First-principles data

At the rev-vdW-DF2 level, CHCHCHCC* on Al-terminated θ-CuAl₂(001) shows a nearest-neighbour C_ads–Al_surf distance of 1.98 Å, a nearest-neighbour C_ads–Cu_surf distance of 2.07 Å, a length of the longest C-C bond within the adsorbed species of 1.48 Å and a d(C–H) in the adsorbate of 1.10 Å. According to rev-vdW-DF2, CH₃CCH/Al₃Ti(110) (Al-terminated) has a nearest-neighbour C_ads–Al_surf distance of 2.05 Å, a nearest-neighbour C_ads–Ti_surf distance of 2.20 Å, a maximum C–H bond distance in the adsorbate of 1.11 Å and a length of the longest C-C bond within the adsorbed species of 1.53 Å.